## MnPd₂Ga [Fm3̄m, No. 225]
PBEsol+DMFT results
largest screened d-shell local moment in the paramagnetic phase: 3.939 μB
maximum instantaneous local moment of a d shell: 4.028 μB

## Fe6PtPd [Fm-3m], +1% uniaxial strain along [001]
PBEsol+DMFT results
largest screened d-shell local moment in the paramagnetic phase: 2.064 μB
maximum instantaneous local moment of a d shell: 2.525 μB

## Pb₂HfNbO₆ [P4/mmm, No. 123], ordered, space group P4/mmm, 67% unlike pairs
PBEsol+DMFT results
largest screened d-shell local moment in the paramagnetic phase: 0.459 μB
maximum instantaneous local moment of a d shell: 1.485 μB
quasiparticle mass renormalisation: 1.431

## TiSn₃S₈ [P3m1, No. 156]
PBEsol+DMFT results
largest screened d-shell local moment in the paramagnetic phase: 0.017 μB
maximum instantaneous local moment of a d shell: 1.413 μB

## Tl₂NiSnTe₄ [I4̄2m, No. 121]
PBEsol+DMFT results
largest screened d-shell local moment in the paramagnetic phase: 0.718 μB
maximum instantaneous local moment of a d shell: 1.058 μB
quasiparticle mass renormalisation: 1.566

## La₂Pd₂Au₃ [C2/m, No. 12], (010) in-plane biaxial strain of +1.5%
PBEsol+DMFT results
largest screened d-shell local moment in the paramagnetic phase: 0.000 μB
maximum instantaneous local moment of a d shell: 0.688 μB
quasiparticle mass renormalisation: 1.005

## Fe₂PdPtTe₈ [C2/m, No. 12], (001) in-plane biaxial strain of -1%
PBEsol+DMFT results
largest screened d-shell local moment in the paramagnetic phase: 0.820 μB
maximum instantaneous local moment of a d shell: 1.787 μB
quasiparticle mass renormalisation: 1.641

## V₃Se [I4̄2m, No. 121], uniaxially strained by +1.5% along [001]
PBEsol+DMFT results
largest screened d-shell local moment in the paramagnetic phase: 0.330 μB
maximum instantaneous local moment of a d shell: 1.940 μB
quasiparticle mass renormalisation: 1.349

## FeCo₅Al₄ [P4/mmm, No. 123], pressure: 15 GPa
PBEsol+DMFT results
largest screened d-shell local moment in the paramagnetic phase: 2.415 μB
maximum instantaneous local moment of a d shell: 2.672 μB

## FePt₄PdAs [P4/mmm, No. 123]
PBEsol+DMFT results
largest screened d-shell local moment in the paramagnetic phase: 3.041 μB
maximum instantaneous local moment of a d shell: 3.147 μB

## Cr4Al11 [P-1], at 4 GPa
PBEsol+DMFT results
remark: doubtful: the cells may differ in a second way, such as a distortion that only some of them made, so their differences needn't come from the stated change
largest screened d-shell local moment in the paramagnetic phase: 0.569 μB
maximum instantaneous local moment of a d shell: 2.068 μB

## CsCr₅Se₈ [C2/m, No. 12], pressure: 0.5 GPa
PBEsol+DMFT results
largest screened d-shell local moment in the paramagnetic phase: 3.205 μB
maximum instantaneous local moment of a d shell: 3.416 μB

## FeCoPd6 [P4/mmm], -1.5% biaxial strain in the (001) plane
PBEsol+DMFT results
largest screened d-shell local moment in the paramagnetic phase: 3.000 μB
maximum instantaneous local moment of a d shell: 3.113 μB

## Li₄FeAs₂ [Immm, No. 71]
PBEsol+DMFT results
largest screened d-shell local moment in the paramagnetic phase: 3.913 μB
maximum instantaneous local moment of a d shell: 3.962 μB

## Y₃Ni₃Zn₂N₂ [R3̄m, No. 166]
PBEsol+DMFT results
largest screened d-shell local moment in the paramagnetic phase: 0.066 μB
maximum instantaneous local moment of a d shell: 1.010 μB
quasiparticle mass renormalisation: 1.195

## VSeS [Pm, No. 6]
PBEsol+DMFT results
largest screened d-shell local moment in the paramagnetic phase: 0.540 μB
maximum instantaneous local moment of a d shell: 1.870 μB
quasiparticle mass renormalisation: 1.506

## CrV₃P₄ [Pm, No. 6], (001) in-plane biaxial strain of -1%
PBEsol+DMFT results
largest screened d-shell local moment in the paramagnetic phase: 0.319 μB
maximum instantaneous local moment of a d shell: 1.978 μB
quasiparticle mass renormalisation: 1.318

## Fe₂Ru₉Cu [P4/mmm, No. 123], (001) in-plane biaxial strain of -1.5%
PBEsol+DMFT results
largest screened d-shell local moment in the paramagnetic phase: 0.510 μB
maximum instantaneous local moment of a d shell: 1.953 μB
quasiparticle mass renormalisation: 1.349

## Ag8Ni [I4/mmm]
PBEsol+DMFT results
largest screened d-shell local moment in the paramagnetic phase: 0.371 μB
maximum instantaneous local moment of a d shell: 0.979 μB
quasiparticle mass renormalisation: 1.576

## V₂Sn₃Se₁₀ [P3̄m1, No. 164]
PBEsol+DMFT results
largest screened d-shell local moment in the paramagnetic phase: 1.233 μB
maximum instantaneous local moment of a d shell: 2.071 μB
quasiparticle mass renormalisation: 2.091

## MoTlOCl₄ [C2, No. 5], uniaxially strained by +3% along [001]
PBEsol+DMFT results
largest screened d-shell local moment in the paramagnetic phase: 0.901 μB
maximum instantaneous local moment of a d shell: 1.717 μB

## TiSHCl [R3m, No. 160]
PBEsol+DMFT results
largest screened d-shell local moment in the paramagnetic phase: 0.043 μB
maximum instantaneous local moment of a d shell: 1.488 μB

## V₈Pt [I4/mmm, No. 139]
PBEsol+DMFT results
largest screened d-shell local moment in the paramagnetic phase: 0.229 μB
maximum instantaneous local moment of a d shell: 1.897 μB
quasiparticle mass renormalisation: 1.280

## CrCo2Ge [P4/mmm], at 2 GPa
PBEsol+DMFT results
largest screened d-shell local moment in the paramagnetic phase: 2.867 μB
maximum instantaneous local moment of a d shell: 3.260 μB

## Ba₃NiO₄ [R3̄c, No. 167]
PBEsol+DMFT results
largest screened d-shell local moment in the paramagnetic phase: 1.878 μB
maximum instantaneous local moment of a d shell: 1.923 μB

## BaCo₂Si [P6₃/mmc, No. 194], (0001) in-plane biaxial strain of -1.2%
PBEsol+DMFT results
largest screened d-shell local moment in the paramagnetic phase: 0.407 μB
maximum instantaneous local moment of a d shell: 1.396 μB
quasiparticle mass renormalisation: 1.634

## SrV2MoO8 [C2/m], -1.5% biaxial strain in the (010) plane
PBEsol+DMFT results
largest screened d-shell local moment in the paramagnetic phase: 1.422 μB
maximum instantaneous local moment of a d shell: 1.974 μB

## Cs₂RuCl₅Br [I4mm, No. 107], uniaxially strained by +0.75% along [100]
PBEsol+DMFT results
largest screened d-shell local moment in the paramagnetic phase: 1.754 μB
maximum instantaneous local moment of a d shell: 2.136 μB

## HfMn₂AsP [I4mm, No. 107]
PBEsol+DMFT results
largest screened d-shell local moment in the paramagnetic phase: 0.343 μB
maximum instantaneous local moment of a d shell: 1.872 μB
quasiparticle mass renormalisation: 1.388

## HfZrFe₄ [P3̄m1, No. 164], cell parameters taken from HfTiFe₄
PBEsol+DMFT results
largest screened d-shell local moment in the paramagnetic phase: 0.791 μB
maximum instantaneous local moment of a d shell: 1.970 μB
quasiparticle mass renormalisation: 1.928

## TaTiVWS₈ [P2/m, No. 10]
PBEsol+DMFT results
largest screened d-shell local moment in the paramagnetic phase: 1.363 μB
maximum instantaneous local moment of a d shell: 2.157 μB
quasiparticle mass renormalisation: 1.907

## Co₈Ag [I4/mmm, No. 139]
PBEsol+DMFT results
largest screened d-shell local moment in the paramagnetic phase: 0.914 μB
maximum instantaneous local moment of a d shell: 1.649 μB
quasiparticle mass renormalisation: 2.409